DFT results

| formula | method | interface distance d_int [Å] |
|---|---|---|
| Au(001)/rock salt-type KCl(001) | r2SCAN+rVV10 | 2.95 |